When amorphous Sb19S76Se5 is calculated with r2SCAN, the static dielectric constant is 7.975.

We ran r2SCAN on a-(Bi2O3)0.504(ZrO2)0.496 (remark: a learned potential made the glass) and found that its static dielectric constant is 27.150.

When a-Sb16Se84 (at.%) is calculated with r2SCAN, the static dielectric constant is 12.003.

When a-Ge8Te32Se60 (at.%) is calculated with r2SCAN, the static dielectric constant is 14.113.

We ran r2SCAN on a-(TiO2)0.592(Bi2O3)0.232(Nb2O5)0.176 (remark: a learned potential made the glass) and found that its static dielectric constant is 31.211.

When amorphous As29Te71 is calculated with r2SCAN, the static dielectric constant is 24.652.

When a-Ga12Ge6As10Se72 (at.%) is calculated with r2SCAN, the static dielectric constant is 11.131.

We ran r2SCAN on a-In14Sb10Te76 (at.%) and found that its static dielectric constant is 32.325.

When a-As24Te76 (at.%) is calculated with r2SCAN, the static dielectric constant is 24.158.

We ran r2SCAN on a-As19Te59Se22 (at.%) and found that its static dielectric constant is 21.625.

When amorphous Sb16Te69Se15 is calculated with r2SCAN, the static dielectric constant is 30.783.